{"formula": "Hg2Be3Se3Te2", "sg": "Cm", "xc": "r2SCAN meta-GGA", "mean distance from Be to its 4 nearest neighbours [Å]": 2.369}